Calculated properties

Formula; Space group; Method; Remark; Mixing enthalpy with respect to P21/m Sc3BiS6 and P21/m Sc3BiSe6 [meV atom⁻¹]
monoclinic Sc3BiSe4S2; #11; HSE06; doubtful: it includes the strain energy of another functional's geometry; 9.269